Computed values

A15 tungsten, substitutional Ca dopant (CaW) (12-fold site), 1 of 32 replaced by PBEsol -> DOS near EF (about ±0.4 eV) 0.556 states/eV per atom